r2SCAN run on In₄Ga₄Al₄P₁₁N (space group Fmm2) finished: V/N = 21.0 Å³/atom